With r²SCAN+rVV10, we obtain for C₆H₁₈MgN₄O₁₂S₂ in P-1 a nearest neighbours (Mg–O) of 2.04 Å.

With HSE06 hybrid DFT, we obtain for PuZrH₄ in P4/mmm a calculated band gap of 0.0 eV.

With r2SCAN meta-GGA, we obtain for Nb2V2W3 in C2/m a states at Fermi level with spin-orbit coupling of 0.78 per eV per atom and a cohesive energy with spin-orbit coupling of 6.40 eV/atom.

Calculations on Ba₂HTeF in I-4m2 with r²SCAN+rVV10 shifted to the HSE06 gap yield a calculated onset above band gap of 0.34 eV, an onset of direct absorption at 10 per μm of 3.73 eV, a direct absorption at 589 nm of 0.00 per μm and an efficiency of an ideal solar cell 0.5 μm thick by direct absorption of 5.0 %.